Compound & Symmetry & Theory & Remark & Result \\
\hline
Sn3SiO8 & P3 & SevenNet-0 (machine-learned potential) & - & ω_max(Γ) of the simulation cell 1046 cm^-1 \\
BaPb3Se3S & I4/mmm & SevenNet-0 (machine-learned potential) & - & ω_max(Γ) of the simulation cell 189.7 cm^-1 \\
lithium arsenide Li₃As & Immm & r²SCAN & - & ω_max(Γ) of the simulation cell 472.4 cm^-1 \\
sodium silver zirconium sulfide NaAg₃ZrS₄ & P-43m & GGA-PBEsol & - & ω_max(Γ) of the simulation cell 372.8 cm^-1; polycrystalline longitudinal elastic wave velocity v_l 3.706 km s⁻¹ \\
potassium uranium oxide KUO₃ & Pm-3m & SevenNet-l3i5 (machine-learned potential) & - & ω_max(Γ) of the simulation cell 676.8 cm^-1 \\
ordered ZnSi₀.₂₅Ge₀.₇₅O₃ & Cm & MACE-MPA-0 (machine-learned potential) & doubtful: it relaxed to a cell whose proportions differ from the given one's by over 8% & ω_max(Γ) of the simulation cell 960.5 cm^-1; alloy formation enthalpy from the Ibam parent compounds ZnSiO₃ and ZnGeO₃ 3.929 meV per atom \\